DFT results

We ran r2SCAN+rVV10 on GaMe3 adsorbed on GaN(10-10), with one OH on each top Ga and one H on each top N (molecular adsorption, coverage 1.01 nm⁻²) (remark: not checked against measurements) and found that its adsorption energy (negative if bound) is -1.05 eV.

When HfF3 adsorbed on Hf/N-terminated HfN(100) is calculated with rev-vdW-DF2 (remark: this method missed its lab check), the adsorption energy (negative if bound) is -3.61 eV and the formation energy (against Hf(s), HF(g) and H2(g)) is -6.83 eV.

We ran r2SCAN+rVV10//rev-vdW-DF2 on SiH2I2* on Co/Si-terminated CoSi(100) precovered with 8.5 Cl*/nm² (surface cell area 1.17 nm²) (remark: the same calculation in rev-vdW-DF2 missed its lab check on clean surfaces; the surface itself rearranges; it may split as it lands; the slab's lower magnetic state isn't used) and found that its adsorption energy (negative if bound) is -0.43 eV.

We ran rev-vdW-DF2 on MoCp2Cl2 adsorbed on Mo(110) precovered with 9.1 O per nm² (surface cell area 1.75 nm²) (remark: this method missed its lab check on clean surfaces) and found that its adsorption energy (negative if bound) is -2.53 eV.

When CO2 adsorbed on a freestanding MoS2 monolayer with one S vacancy per 16 top-layer S sites (molecular adsorption, coverage 0.72 nm⁻²) is calculated with HSE06-D3//r2SCAN+rVV10 (remark: not checked against measurements), the adsorption energy (negative if bound) is -0.25 eV.

When SiH3(NMe2) adsorbed on GaAs(110), with one OH on each top Ga and one H on each top As (coverage 0.74 per nm², intact) is calculated with r2SCAN+rVV10 (remark: not checked against measurements; the surface is metastable, as it has a lower form; a bond of the surface opens), the adsorption energy (negative if bound) is -0.75 eV.

When Zr(NMe2)4 adsorbed on hydroxylated monoclinic HfO2(001), with 7.6 bridging OH per nm² (molecular adsorption, coverage 0.95 nm⁻²) is calculated with rev-vdW-DF2//r2SCAN+rVV10 (remark: not checked against measurements; at best metastable, as a reacted form is lower in r2SCAN+rVV10), the adsorption energy (negative if bound) is -1.80 eV.

We ran optB88-vdW//rev-vdW-DF2 on CH3 on Al-precovered (14.9 nm⁻²), Al-terminated RuAl(100) (surface cell area 1.07 nm²) (remark: the same calculation in rev-vdW-DF2 missed its lab check on clean surfaces; the layer is metastable) and found that its adsorption energy (negative if bound) is -2.41 eV and its change in adsorption energy from the clean surface (positive if weaker) is -0.03 eV.

We ran HSE06-D3//r2SCAN+rVV10 on NH2 adsorbed on β-Si3N4(0001) carrying 6.0 Cl atoms and 6.0 NH groups per square nanometre (molecular adsorption, coverage 0.67 nm⁻²) (remark: not checked against measurements; at best metastable, as a reacted form is lower in r2SCAN+rVV10) and found that its adsorption energy (negative if bound) is -0.12 eV.

We ran optB88-vdW//rev-vdW-DF2 on SiH2I2* on I-precovered Ni-terminated δ-Ni2Si(100) (cell axes ordered b < a < c, 5.7 I per nm²) (surface cell area 1.05 nm²) (remark: the same calculation in rev-vdW-DF2 missed its lab check on clean surfaces; an adsorbed state may be short-lived) and found that its adsorption energy (negative if bound) is -1.06 eV.

When TiCl3 on the Si/Ti-terminated (0001) surface of Ti5Si3 is calculated with optB88-vdW//rev-vdW-DF2 (remark: the same calculation in rev-vdW-DF2 missed its lab check; the program warned about an electronic state), the adsorption energy (negative if bound) is -4.25 eV and the formation energy (against Ti(s), HCl(g) and H2(g)) is -7.16 eV.

When Sn(NMe2)4 adsorbed on bare bixbyite Y2O3(111) (molecular adsorption, coverage 0.52 nm⁻²) is calculated with ωB97M-V//r2SCAN+rVV10 (remark: not checked against measurements), the adsorption energy (negative if bound) is -2.95 eV.

We ran optB88-vdW//rev-vdW-DF2 on Ru(hfac)2(CO)2 adsorbed on Ru(0001) precovered with 5.0 H per nm² (1.59 nm² cell, hfac: hexafluoroacetylacetonate) (remark: the same calculation in rev-vdW-DF2 missed its lab check on clean surfaces; the search may have missed a lower arrangement of the layer) and found that its adsorption energy (negative if bound) is -3.23 eV and its change in adsorption energy from the clean surface (positive if weaker) is 0.25 eV.

When Pt(MeCp)Me3 adsorbed on hydroxylated β-Ga2O3(010), with 5.8 terminal OH and 5.8 bridging OH per nm² (coverage 0.73 per nm², intact) is calculated with RPBE-D3//r2SCAN+rVV10 (remark: not checked against measurements), the adsorption energy (negative if bound) is -0.84 eV.

When SiH4 adsorbed on Si-terminated MnP-type RhSi(011) (axes b < a < c) precovered with 4.4 CH2CHCH2 per nm² (1.58 nm² cell) is calculated with optB88-vdW//rev-vdW-DF2 (remark: the same calculation in rev-vdW-DF2 missed its lab check on clean surfaces), the adsorption energy (negative if bound) is -0.32 eV.

When the CH3CHCH2/Pt(111) adsorption system is calculated with RPBE//rev-vdW-DF2 (remark: the same calculation in rev-vdW-DF2 missed its lab check), the adsorption energy (negative if bound) is -0.51 eV and the formation energy (against CH4(g) and H2(g)) is 2.53 eV.

We ran optB88-vdW//rev-vdW-DF2 on HCN on Si-precovered (17.7 nm⁻²), Si-terminated Mo3Si(110) (surface cell area 1.35 nm²) (remark: the same calculation in rev-vdW-DF2 missed its lab check on clean surfaces; the search may have missed a lower arrangement of the layer) and found that its adsorption energy (negative if bound) is -1.44 eV and its change in adsorption energy from the clean surface (positive if weaker) is 0.00 eV.

We ran r2SCAN+rVV10//rev-vdW-DF2 on I* on Si-terminated NbSi2(10-12) with N(CH3)2* preadsorbed at a coverage of 3.9 nm⁻² (surface cell area 1.53 nm²) (remark: the same calculation in rev-vdW-DF2 missed its lab check on clean surfaces) and found that its adsorption energy (negative if bound) is -2.56 eV and its change in adsorption energy from the clean surface (positive if weaker) is 0.33 eV.

We ran rev-vdW-DF2 on CH3 adsorbed on Al/Ir-terminated IrAl(110) precovered with 3.9 Al per nm² (1.02 nm² cell) (remark: this method missed its lab check on clean surfaces) and found that its adsorption energy (negative if bound) is -2.94 eV and its change in adsorption energy from the clean surface (positive if weaker) is -0.90 eV.

When the (CH3)2NNH2/Co(0001) adsorption system is calculated with r2SCAN+rVV10//rev-vdW-DF2 (remark: the same calculation in rev-vdW-DF2 missed its lab check), the adsorption energy (negative if bound) is -1.51 eV and the formation energy (against CH4(g), NH3(g) and H2(g)) is 2.24 eV.

When RuCp2 adsorbed on hydroxylated MgO(111), with 13.1 bridging OH per nm² (molecular adsorption, coverage 1.09 nm⁻²) is calculated with rev-vdW-DF2//r2SCAN+rVV10 (remark: not checked against measurements), the adsorption energy (negative if bound) is -0.50 eV.

We ran rev-vdW-DF2 on SiH2Cl2 adsorbed on Ni/Si-terminated NiSi(111) precovered with 1.7 CH2CHCH2 per nm² (1.16 nm² cell) (remark: this method missed its lab check on clean surfaces) and found that its adsorption energy (negative if bound) is -0.42 eV and its change in adsorption energy from the clean surface (positive if weaker) is -0.02 eV.

We ran ωB97M-V//r2SCAN+rVV10 on HNMe2 adsorbed on fluorinated α-Al2O3(1-102), with 8.2 terminal F and 8.2 bridging F per nm² (coverage 0.82 per nm², intact) (remark: not checked against measurements; the surface is metastable, as it has a lower form; a bond of the surface opens) and found that its adsorption energy (negative if bound) is -2.28 eV.

We ran rev-vdW-DF2 on HBr on Si-terminated tetragonal MoSi2(112) with 6.5 preadsorbed Br atoms per nm² (surface cell area 1.24 nm²) (remark: this method missed its lab check on clean surfaces; the surface itself rearranges; the layer has a lower arrangement that the search missed) and found that its adsorption energy (negative if bound) is -0.23 eV and its change in adsorption energy from the clean surface (positive if weaker) is 0.07 eV.